Q: What does r2SCAN meta-GGA give for CsK3Au2Sb2 (space group No. 6) (on the lattice of CsK3Au2As2)?
A: The lowest optical phonon at the zone centre (negative if imaginary) is 40.82 cm⁻¹.

Task: estimate the r2SCAN meta-GGA result for BaLuPd2P2 (space group C2/m).
Answer: lattice constant a 7.221 Å, lattice constant b 4.169 Å, lattice constant c 8.365 Å, density 7.742 g/cm³, mean distance to the nearest neighbour 2.670 Å and mean distance from Lu to its 12 nearest neighbours 2.994 Å